Computed values

HSE06 gives NbMo6 intermetallic (space group R-3m) an atomic volume of 15.7 A^3/atom. PBEsol predicts that Ba2ScVO6 (barium scandium vanadium oxide) (space group Fm-3m) has an electron effective mass of 0.83 m0. PBEsol gives InGa6P7 (indium gallium phosphide) (space group Imm2) (+0.8% isotropic strain within the (001) plane) an a-axis length of 3.916 Å, a b-axis length of 27.47 Å, a c-axis lattice parameter of 5.460 Å, a density of 4.241 g/cc, a ⟨dNN⟩ of 2.372 Å and a shortest Ga nearest-neighbour distance of 2.355 Å. PBEsol predicts that CsMg4PAs2 (space group P4/mmm) (-2% isotropic strain within the (100) plane) (remark: doubtful) has an ε(0) of 13.2.